Calculated properties

When CdZn4Se5 (R3m) (-1.5% biaxial strain in the (0001) plane) is calculated with GGA-PBEsol, the lowest Γ-point phonon frequency excluding acoustic modes (imaginary reported as negative) is 29.65 1/cm. We ran GGA-PBEsol on MgCa2F6 (P-31m) ([0001] axis strained uniaxially by -1.5%) and found that its lowest Γ-point phonon frequency excluding acoustic modes (imaginary reported as negative) is -69.33 1/cm, its ⟨ε∞⟩ is 2.191, its orientationally averaged refractive index in the long-wavelength limit is 1.480 and its signed birefringence (nε − nω) is -0.047. When TaMoSi4C6 (P3m1) is calculated with GGA-PBEsol, the lowest Γ-point phonon frequency excluding acoustic modes (imaginary reported as negative) is 42.98 1/cm. When Sn6STe5 (P-3m1) (at a pressure of 3 GPa) is calculated with r²SCAN, the lowest Γ-point phonon frequency excluding acoustic modes (imaginary reported as negative) is -37.95 1/cm. We ran HSE12s on Hf2Si (I4/mcm) and found that its lowest Γ-point phonon frequency excluding acoustic modes (imaginary reported as negative) is 106.2 1/cm. We ran GGA-PBEsol on Pb2LaTaO6 (R-3) and found that its lowest Γ-point phonon frequency excluding acoustic modes (imaginary reported as negative) is 54.25 1/cm, its ⟨ε∞⟩ is 6.149, its orientationally averaged refractive index in the long-wavelength limit is 2.480 and its signed birefringence (nε − nω) is 0.057. We ran SevenNet-l3i5 (machine-learned potential) on TaAu (P4/mmm) and found that its lowest Γ-point phonon frequency excluding acoustic modes (imaginary reported as negative) is 99.31 1/cm. We ran HSE on MoPd4 (I4/m) (+3% biaxial strain parallel to (001), zero out-of-plane strain) and found that its lowest Γ-point phonon frequency excluding acoustic modes (imaginary reported as negative) is 110.4 1/cm. We ran r²SCAN on Cu2Ga2SO3 (Cm) (with the lattice vectors of Cu2In2SO3) and found that its lowest Γ-point phonon frequency excluding acoustic modes (imaginary reported as negative) is -96.48 1/cm. We ran rVV10 on 1T-HfSe2 (P-3m1) and found that its lowest Γ-point phonon frequency excluding acoustic modes (imaginary reported as negative) is 86.29 1/cm. When perovskite KTaO3 is calculated with r2SCAN+D3(BJ)-ATM (remark: doubtful), the lowest Γ-point phonon frequency excluding acoustic modes (imaginary reported as negative) is 38.74 1/cm. We ran Stillinger-Weber (force field) on ordered ZnSe0.5Te0.5 (P3m1) (at a pressure of 0.5 GPa) and found that its lowest Γ-point phonon frequency excluding acoustic modes (imaginary reported as negative) is 30.54 1/cm. When AgAu5Cd2 (I4/mmm) is calculated with GGA-PBEsol, the lowest Γ-point phonon frequency excluding acoustic modes (imaginary reported as negative) is 50.70 1/cm. When BiO2 (C2/c) ([001] axis strained uniaxially by +2%) is calculated with r²SCAN, the lowest Γ-point phonon frequency excluding acoustic modes (imaginary reported as negative) is 55.94 1/cm, the ⟨ε∞⟩ is 6.220 and the orientationally averaged refractive index in the long-wavelength limit is 2.494. When BaCdOPo (P6_3mc) (+2.25% biaxial strain parallel to (10-10), zero out-of-plane strain) is calculated with GGA-PBEsol, the lowest Γ-point phonon frequency excluding acoustic modes (imaginary reported as negative) is 23.17 1/cm. We ran r²SCAN on HfSi5C6 (R3) (+3% biaxial strain parallel to (0001), zero out-of-plane strain) and found that its lowest Γ-point phonon frequency excluding acoustic modes (imaginary reported as negative) is 122.1 1/cm, its ⟨ε∞⟩ is 8.022, its orientationally averaged refractive index in the long-wavelength limit is 2.832 and its signed birefringence (nε − nω) is 0.061.